When InTaO$_4$ (indium tantalate) (Cmc2$_1$) is calculated with r2SCAN meta-GGA, the calculated band gap is 2.89 eV.
We ran DFT (PBEsol) on AuNa$_4$I$_2$Cl (P$\bar{1}$) and found that its calculated band gap is 2.18 eV.
When Ir$_4$VSi$_5$ (P3m1) is calculated with mBEEF, the calculated band gap is 0.00 eV.
We ran DFT-LDA on Mo$_3$Zr (Immm) and found that its calculated band gap is 0.00 eV.